Calculated properties

| compound | symmetry | system | theory | average surface stress (fxx + fyy)/2 (positive in tension) [N/m] |
|---|---|---|---|---|
| monoclinic Ni4B3 | - | (110) surface, terminated by Ni over NiB | DFT-r2SCAN | 3.0 |
| HfNbC2 | R-3m | (10-11) surface, ending in half a plane of Nb over C | DFT-r2SCAN | 0.2 |